First-principles data

Formula, Space group, System, Method, Remark, Result
CaZrSi2O7, "C2, monoclinic", "B_Si, 1 in 6", r²SCAN, -, net spin moment of the cell 1 μB; largest spin moment on one atom 0.595 μB
(1 0 0) BaPtIn3 surface, "P4/nmm, tetragonal", 7.2 Å film, vdW-DF3-opt1, doubtful: it includes the strain energy of another functional's geometry, surface energy 0.82 J/m²